Simulation summary

Q: What does PBE give for a 2D sheet of CrPI [R3m, no. 160] (4 layers)?
A: The net magnetization is 0.67 Bohr magnetons per atom.